First-principles data

[rMS-RPBEl] hexagonal Mg14YSn in P-6m2, No. 187, neutral H interstitial, 32-site supercell, all Δμ = 0 relative to the elemental phases (remark: doubtful: it includes the strain energy of another functional's geometry): formation energy = -0.2 eV
[GGA-PBEsol] monoclinic Ba3In2Bi4 (010) surface in C2/m, No. 12, 4.9 Å thick: workfunction = 3.1 eV
[PET-MAD-S 1.6 (machine-learned potential)] Ag2TlAsS4 in I222, (100) surface, 10.0 Å film: surface energy per unit area = 0.2 J/m²
[MS-B86bl] orthorhombic V2Mo2Ge3Si5 in Amm2, No. 38, vanadium-site Mn (next to 3 Ge and 7 Si), 1/6 substitution (remark: doubtful: it includes the strain energy of another functional's geometry): ΔE_sub = 0.6 eV